Calculations on molecular O2 at an interstitial site in a-In-Zn-O (In:Zn atomic ratio 5:1) (averaged over sites adjacent to voids, E_F at the CBM, relative to O2 gas) with r2SCAN meta-GGA (remark: a learned potential made the glass; not checked against measurements, and a related check on crystals missed; without dispersion) yield a formation energy (charge 0) of 0.64 eV, a formation energy (charge -1) of 0.46 eV and a formation energy (charge -2) of 0.65 eV.

With HSE06 (partly with r2SCAN force constants) + T-matrix and Boltzmann transport, we obtain for Si on Ga's site in zinc-blende GaAs (F-43m) (charge +1, no free-carrier scattering, 1e20 defects/cm³) (remark: the same calculation in r2SCAN missed its lab check on dopants that give free carriers; the defect's scattering is probably a little low) a lattice thermal conductivity at 300 K (with only the defect's force-constant change) of 41.5 W/(m K).

Calculations on gaseous NbF4Cl (name: chlorotetrafluoroniobium) with binary-encounter-Bethe (BEB) theory on Hartree-Fock orbitals with an ωB97M-V threshold (remark: not checked against measurements; Hartree-Fock's electronic state may differ from DFT's) yield a peak total electron-impact ionization cross section of 9.35 Å² and an electron energy at the peak of the ionization cross section of 108 eV.

With binary-encounter-Bethe (BEB) theory on Hartree-Fock orbitals with an ωB97M-V threshold, we obtain for gaseous Te(NCO)2 (name: bis(isocyanato)tellurium) (remark: not checked against measurements) a total electron-impact ionization cross section at 10 eV of 0.266 Å², a total electron-impact ionization cross section at 12 eV of 0.727 Å², a total electron-impact ionization cross section at 15 eV of 1.78 Å², a total electron-impact ionization cross section at 20 eV of 3.84 Å², a total electron-impact ionization cross section at 30 eV of 7.55 Å² and a total electron-impact ionization cross section at 50 eV of 10.9 Å².

With r2SCAN meta-GGA, we obtain for a Zn atom (bonded to 4 O; to 5 O without the defect; 3.49 Å from the defect) at interstitial H (charge -1; as H on metal; nearest metals Zn at 1.6 Å, In at 2.1 Å, Ga at 2.7 Å, Zn at 2.8 Å and In at 3.2 Å) in amorphous phase of In-Ga-Zn-O with 2:1:1 cation stoichiometry (remark: not checked against measurements; a learned potential made the glass; usually not the lowest form at this charge; without the cell's charged background, about 0.2 eV higher per unit of positive charge; with the core hole its sign may differ) an initial-state Zn 1s binding-energy shift (relative to its element's mean in the defect-free film) of 0.26 eV and an initial-state Zn 1s binding-energy shift (relative to the same atom without the defect) of 0.17 eV.

Calculations on the molybdenum (110) surface with adsorbed CH3O (lateral cell area: 1.12 nm²) with RPBE//rev-vdW-DF2 (remark: the surface itself rearranges; at best metastable in rev-vdW-DF2; a forced packing, past saturation) yield a mean formation energy per adsorbate (13.4 per nm², against CH4(g), H2O(g) and H2(g)) of 1.93 eV.

Calculations on α-cristobalite SiO2(101) (4.9 single silanols per nm²) with adsorbed H2O (non-dissociative adsorption, θ = 0.61 nm⁻²) with r2SCAN+rVV10 (remark: this method missed its lab check) yield an adsorption energy (negative if bound) of -0.74 eV.

With r2SCAN+rVV10, we obtain for wurtzite-type Al0.67Sc0.33N containing 2.08 at.% substitutional phosphorus on an anion basis (σ = 0, single SQS configuration, Al32Sc16PN47) a density of 3.372 g/cm³, an effective polar phonon frequency (perpendicular to c) of 604 cm-1 and an effective polar phonon frequency (along c) of 481 cm-1.

With r2SCAN+rVV10//rev-vdW-DF2, we obtain for bond cleavage in Ta(NH2)Cl* yielding Ta(NH2)* + Cl* on ε-TaN(10-11) terminated by N atoms (remark: this method puts whole depositions too far uphill) a reaction energy (each species adsorbed separately) of 0.25 eV.

With r2SCAN+rVV10, we obtain for Ruddlesden-Popper Ba2TiO4 ((001) film at 0% biaxial strain, space group Fmm2, the ideal Ruddlesden-Popper cell's axes a ≤ b) (remark: not checked against measurements; from finite fields, so perhaps 2-3% low) an optical permittivity along a of 4.75, an optical permittivity along b of 4.75 and an optical permittivity along c of 4.62.

Calculations on polar orthorhombic (Pca21) HfO2 with Ti on 6.25% of the cation sites ((111) film at +3% biaxial strain, one quasi-random Hf30Ti2O64 cell, uniform polarization reversal with the polar and spacer layers swapping roles) with HSE06 on r2SCAN+rVV10 geometries (remark: not checked against measurements; may be too low, as this method's own top may lie elsewhere) yield a switching barrier of 0.1 meV per formula unit.

Calculations on wurtzite AlN co-doped with 25% Mg and 25% Zr on the cation sublattice, with the dopants forming complete columns along the c axis (Al24Mg12Zr12N48 supercell, zero stress) with GGA-PBEsol yield a longitudinal sound speed along c at open circuit of 7.78 km/s.

With ωB97M-V/SMD//B3LYP-D4 with 12 explicit outer waters plus a DLPNO-CCSD(T) correction found without them, we obtain for the substitution of NO3⁻ for H2O in aqueous [Au(H2O)4]³⁺ to form [Au(NO3)(H2O)3]²⁺ (ligand, in any protonation state: nitrate) (remark: the same calculation in ωB97M-V/SMD missed its lab check; the method's mean absolute error on like measurements is 2.3 log units) a log10 of the binding constant at 25 °C of 4.7.

Calculations on V_Hf–V_Al complex in HfAl intermetallic (#63) with PBEsol + transition-state theory with r2SCAN vibrations (remark: the same calculation in r2SCAN missed its lab check on diffusion in compounds; a lower path may exist) yield a log10 of the defect's own diffusion coefficient in cm²/s at 300 °C (along b) of -20.7.

Calculations on the OH⁻ + PtO fragmentation channel in DEA to gaseous PtO(OH) with PBE0-D3(BJ)//ωB97X-D3(BJ) (remark: not checked against measurements) yield a thermochemical threshold energy at 0 K of 1.77 eV.

Calculations on migration of the Na interstitial in monoclinic HfO2 (path: the lowest for long-range travel within one plane, charge +1) with r2SCAN meta-GGA (remark: not checked against measurements) yield a migration barrier of 2.69 eV.

With PBEsol (partly with r2SCAN force constants) + T-matrix and Boltzmann transport, we obtain for Cl_C in 3C-SiC (q = +1, without phonon-carrier scattering) (remark: the same calculation in r2SCAN missed its lab check on dopants that give free carriers; the defect's scattering is probably a little low; may not be converged in the phonon mesh; from a small supercell, whose images affect the defect strongly) a threshold defect concentration (lowering the lattice thermal conductivity at 300 K by 10%) of 3.3e+18 cm⁻³ and a threshold defect concentration (lowering the lattice thermal conductivity at 300 K by 50%) of 7.3e+19 cm⁻³.

Calculations on an unsupported (001) nanosheet comprising 6 cationic layers of m-ZrO2 (P21/c) (in-plane lattice constants optimized, areas taken before relaxation, unpassivated) with r2SCAN+rVV10 (remark: not checked against measurements; the film left that phase as it relaxed, and what it became depends on the search) yield a spacing between cation layers 1 and 2 (counted from the surface, mean of both faces) of 2.447 Å, a spacing between cation layers 2 and 3 (counted from the surface, mean of both faces) of 2.867 Å and a spacing between cation layers 3 and 4 (counted from the surface, mean of both faces) of 2.432 Å.

Calculations on a surface Al atom (bonded to 9 Al, and to Mo of the adsorbate; 0.2 Å below the adsorbate-free surface's top heavy atom) beside intact adsorbed MoO2Cl2 on clean Al(111) (0.91 nm⁻² coverage) with PBEsol ΔSCF on r2SCAN+rVV10 geometries (remark: its lab check passed, but had no case like this; partly dissociated, with a bond stretched by over 18%; at best metastable, as a reacted form is lower) yield a core-level Al 2p3/2 binding energy (from the Fermi level, calibrated to one measured line) of 72.23 eV and a core-level Al 2p3/2 binding-energy shift (relative to the substrate's own line) of -0.41 eV.

With r2SCAN meta-GGA, we obtain for a Zn atom (bonded to 4 O at 1.95 to 2.17 Å) in amorphous phase of In-Ga-Zn-O with 5:1:3 cation stoichiometry (non-defective cell, melt-quench realization 4) (remark: such values missed their lab check; a learned potential made the glass) a quadrupole coupling C_Q of ⁶⁷Zn of 29.3 MHz and a field-gradient asymmetry η of 0.45.

Calculations on the surface reaction CH2OH* → CHOH* + H* on the Ni-terminated δ-Ni2Si(100) surface (axes b < a < c) with harmonic transition-state theory on r2SCAN+rVV10//rev-vdW-DF2 (remark: the same calculation in rev-vdW-DF2 missed its lab check on barriers) yield a log10 of the forward rate constant in s⁻¹ (200 °C) of 8.0, a log10 of the forward rate constant in s⁻¹ (300 °C) of 9.0, a log10 of the forward rate constant in s⁻¹ (400 °C) of 9.6 and a log10 of the backward rate constant in s⁻¹ (300 °C, per site at unit coverages) of 10.7.

Calculations on an O atom (of a hydroxyl; neighbours Ga at 1.93 Å (which has 4 O), Ga at 2.05 Å (5 O), In at 2.57 Å (5 O); H at 0.982 Å; 0.98 Å from the defect) at interstitial H (charge +1; as a hydroxyl; nearest metals Ga at 2.3 Å, Ga at 2.5 Å, In at 3.2 Å, Ga at 3.4 Å and In at 3.5 Å) in InGaZnO4 (amorphous, quench rate = 270 K/ps) (1 eV smearing, energy calibration from the experimental ZnO peak position) with r2SCAN with half a core hole (remark: such values missed their lab check; a learned potential made the glass; includes a lasting rearrangement of the glass) yield an onset of the O K-edge absorption (where the cross-section reaches 0.25 Mb) of 534.26 eV, a centroid of the O K-edge absorption (over 528 to 548 eV) of 539.96 eV and a peak energy of the O K-edge absorption (the only peak) of 538.3 eV.

With GGA-PBEsol, we obtain for Si (#227) (tensile axis ∥ [211], all other σ_ij = 0) a true tensile stress (at 15% tensile strain) of 18.4 GPa, a true tensile stress (at 17.5% tensile strain) of 19.7 GPa, a true tensile stress (at 20% tensile strain) of 20.3 GPa, a true tensile stress (at 22.5% tensile strain) of 20.3 GPa and a true tensile stress (at 23.8% tensile strain) of 20.3 GPa.

With r2SCAN+rVV10, we obtain for the reaction 1/2 F2(g) → F(surface) on initially unpassivated, dimerized germanium (100) in the buckled p(2×2) structure, after adsorbing 3.1 fluorine atoms per nm² (A = 1.28 nm² per surface cell) (remark: this method missed its lab check on metals) a mean reaction energy (from zero up to this coverage) of -3.78 eV and a mean reaction energy (from 1.6 per nm² up to this coverage) of -3.75 eV.

Calculations on gaseous SiF2Cl⁻ (singlet, anion of: chlorodifluorosilyl radical) with ωB97X-D3(BJ) yield a zero-point energy of 0.162 eV.

Calculations on gaseous Ti(tBu)Cl3 (name: (tert-butyl)trichlorotitanium) with B2GP-PLYP-D3(BJ)//ωB97X-D3(BJ) (remark: not checked against measurements; the ion is at best metastable) yield an adiabatic ionization energy of 8.45 eV.

Calculations on an O atom (of a hydroxyl; neighbours Zn at 1.94 Å (which has 4 O), In at 2.13 Å (4 O); H at 1.023 Å; 1.02 Å from the defect) at interstitial H (charge -1; as a hydroxyl; nearest metals Zn at 2.5 Å, Ga at 2.6 Å, Zn at 2.6 Å, Zn at 2.6 Å and In at 2.7 Å) in amorphous phase of In-Ga-Zn-O with 3:1:2 cation stoichiometry with LAK on r2SCAN geometries (remark: such values missed their lab check; a learned potential made the glass; it may ionize in a larger cell; metals trap two of the electrons, and in HSE06 such forms are almost never as stable as charge +1; includes a lasting rearrangement of the glass) yield a quadrupole coupling C_Q of ¹⁷O of 5.31 MHz and a field-gradient asymmetry η of 0.34.

Calculations on an Al atom (bonded to 5 O at 1.75 to 2.15 Å and 1 Cl at 2.26 Å; bonded to the added Cl; 2.9 Å into the amorphous Al2O3 from the interface) at an O vacancy with added Cl (charge +1; 5.2 Å into the amorphous Al2O3 from the interface) in a stack of non-crystalline Al2O3 layer over a non-crystalline InGaZnO4 underlayer with r2SCAN ΔSCF on HSE06 geometries (remark: atoms' shifts narrowly missed their lab check; one small model of the interface; the frozen core made Al's shifts 12% off in test molecules) yield a core-level Al 2p binding-energy shift (relative to the same atom without the defect) of 0.65 eV.

Calculations on the B-doped Σ7 (0001) twist grain boundary of hcp Ru (interstitial solute, N/A = 0.75 nm⁻²) with PBEsol + Landauer transport (remark: the same calculation in r2SCAN missed its lab check on pure metals' clean boundaries; the solute changed the boundary's structure; may not be converged) yield a specific resistance added to the clean boundary's of -0.017 fΩ m², a specific resistance of 0.608 fΩ m², a mean electron reflection probability of 50.5 % and a Landauer conductance per area of 0.8300 ×10¹⁵ S/m².

Calculations on Ge_Al-Si_Al in aluminum nitride AlN (q = 0, point group Cs) with HSE06 at r2SCAN's lattice yield a mean distance from Si to 2 N neighbours (for the defect's Si) of 1.736 Å.

With r2SCAN+rVV10 with HSE06 band edges + a hydrogenic model with r2SCAN's band mass, we obtain for Mg_As in As2Se3 (#12) (4i lattice site bonded to 6 Se, mean bond length 2.68 Å, best-case growth environment, elemental-referenced chemical potentials of -2.88 eV (Mg) and -0.2 eV (As)) (remark: not checked against measurements) a formation energy with Fermi level at valence band top (charge 0) of 0.54 eV.

Calculations on an ordered monolayer of the phosphonic acid C8H19O3P (R-PO(OH)2 → RPO3H* + H*, R = octyl, H* on a surface anion) on clean alpha-Al2O3 (0001) (coverage 3.41 molecules nm⁻², 2 per surface cell) with rev-vdW-DF2 (remark: this kind of calculation missed its lab check; such tilts were far too large; protons moved, so the layer isn't quite the equation's product; includes a rearrangement of the surface) yield a mean tilt of the tails from the surface normal of 50 degrees.